Task: estimate the DFT-LDA result for SnSi2Ge3 [Cmc21].
Answer: enthalpy of mixing ΔH_mix from the P63mc end members SiGe and SnGe 5.875 meV per atom